At the r2SCAN+rVV10 level, RaAg in P63/mmc shows an E_f of -0.17 eV/atom.
At the r2SCANh level, Mg8Hg7ZnSi16As32 in I-4 shows a cell volume per atom of 23.4 Å^3/atom.
At the r2SCANh level, Ni7Na2O14 in P-1 shows a maximum local magnetic moment of 0.87 μB, a saturation magnetic polarisation Js of 0.00 T and an E(lowest non-FM order) − E(FM) of -3 meV per magnetic atom.
According to r²SCAN, ordered Mg0.25Cd0.75Se in P-43m has a cell volume per atom of 28.2 Å^3/atom.
At the r²SCAN level, As_i in Zr3Y5N8 in R-3m shows a net cell magnetic moment change ΔM for one added As atom of 0.00 μB.
At the r²SCAN level, indium vanadate in P-1 shows a magnetic moment per atom of 0.00 μB/atom.
At the r²SCAN level, Co4Si in P-1 (remark: 39% if the elements aren't told apart) shows a percentage of total facet area from the dominant form in the equilibrium morphology of 25 %.
According to r²SCAN, Zn3Ca4Si in Pmm2 has a magnetic moment per atom of 0.00 μB/atom.
According to G0W0 from r2SCAN, Y2Ba2O5 in C2/m (start: r²SCAN) has a lowest direct r2SCAN+G0W0 bandgap of 5.01 eV and a ΔEg (direct minus fundamental, G0W0 from r²SCAN) of 0.17 eV.
At the HSE06 level, lanthanum(III) tungstate in C2/c shows a calculated band gap Eg of 5.35 eV.
According to r2SCAN+U, V7Ba8O22 in C2/m (remark: the magnetic order is undecided) has a maximum local magnetic moment of 1.52 μB, a saturation magnetic polarisation Js of 0.15 T and an E(lowest non-FM order) − E(FM) of 1 meV per magnetic atom.
As measured, CuErPbSe3 (orthorhombic) has a density of 7.884 g/cm³ (X-ray). At the r²SCAN level, CuErPbSe3 in Pnma shows a density ρ of 7.82 g cm⁻³ and a formation energy ΔEcp relative to the most competing phases of -7 meV per atom.